Computed values

PBE predicts that jadeite (NaAlSi2O6) ((001) in-plane biaxial strain of +1.5%, no out-of-plane cell relaxation) has an electron effective mass of 0.42 m_e.

PBEsol predicts that Ti3PtSi4 (#6) (-1% axial strain in the [001] direction) has a density of states within about 0.2 eV of the Fermi energy of 0.643 states/eV per atom.

PBEsol gives nickel monoselenide (#216) (constrained to the CuSe lattice) a magnetic moment of 0.00 μB per atom.

r2SCAN gives CaMn3Sn4O12 (#204) a magnetic moment of 0.25 μB per atom.

PET-OMAD-S (machine-learned potential) predicts that ordered Hf0.75Zr0.25O2 (#121) (+1.2% (100) biaxial strain) has a V/N of 11.1 Å3/atom.

PBEsol predicts that a sheet of MoSSe (+3% biaxial strain in its plane) has a conduction band minimum below the vacuum level of 4.40 eV.

PBEsol+U predicts that CaCoSi2O6 (#15) (magnetic ordering: ferromagnetic) has a magnetic moment of 0.30 μB per atom.

MS2 gives BaPbHf2O6 (P4/mmm) an electron effective mass of 0.77 m_e.

PBE gives Ba2ScTaO6 (Pmm2) (-3% uniaxial strain along [100]) (remark: doubtful) an orientationally averaged effective hole mass (harmonic average) of 1.628 m_e.

PBE+D3(BJ) gives Zr2SSeTe2 (P3m1) (remark: doubtful) a unit-cell edge length c of 25.07 angstrom.

r2SCAN gives Sn2GeAs4 (P21/m) a mean As-site bond distance (CN = 3) of 2.593 angstrom.

PBEsol predicts that Cd5SeTe4 (R3m) has an orientationally averaged effective hole mass (harmonic average) of 0.123 m_e.

PBEsol predicts that rock-salt stannous telluride has a cell parameter a of 6.290 angstrom, a density of 6.575 g/cc, an avg. NN distance rNN of 3.145 angstrom, a shortest Te–X distance (X in the first shell) of 3.145 angstrom and a largest Te–ligand distance in the first coordination shell of 3.145 angstrom. When it is measured, a = 6.327 Å (β, cubic) and the density is 6.15 g/cm³ (solid at the melting point).

PBE+D3(BJ) predicts that Mo3ReS8 (#187) has a ΔEf of -0.86 eV/atom.

PBE predicts that Cr9FeB6 (#87) has a cell parameter a of 5.387 angstrom and a unit-cell edge length c of 10.03 angstrom.

revTPSS predicts that IrPt (#65) has a ΔEf of 0.23 eV/atom.

r2SCAN+rVV10 predicts that Ca3ZnO4 (#123) has a V/N of 12.7 Å3/atom.

HSE03 predicts that wurtzite AlAs (P63mc) has a calculated minimum direct band gap of 2.256 eV. As measured, AlAs (phase not stated) has a smallest direct gap of 3.13 eV (4 K).

r2SCAN gives VWSi4 (#65) (+1% axial strain in the [100] direction) a density of states within about 0.2 eV of the Fermi energy of 0.307 states/eV per atom, an energy relative to the unstrained structure of 1.740 meV per atom and a stress along the uniaxial loading direction (positive for tension) of 4.299 GPa.

vdW-DF-C09 gives Sr2SO (#123) a V/N of 22.5 Å3/atom.

PBEsol predicts that KSe3Cl (#160) has a wavenumber of the lowest-lying optical phonon at the Brillouin zone centre (negative if imaginary) of -27.03 1/cm.

LDA predicts that hexagonal Ge2Bi2Te5 (-0.5% (0001) biaxial strain) has an energy relative to the unstrained structure of 0.405 meV per atom and an average in-plane stress (σxx + σyy)/2 (tensile > 0) of -0.423 GPa.

PBEsol predicts that gold has a c44 of 35.67 GPa. In experiments on it, the C44 is 42 GPa (fcc, 298 K).

SevenNet-0 (machine-learned potential) predicts that Zr4RuPt3Si4 (#6) (+2% axial strain in the [010] direction) has an energy relative to the unstrained structure of 1.568 meV per atom and a stress along the uniaxial loading direction (positive for tension) of 1.534 GPa.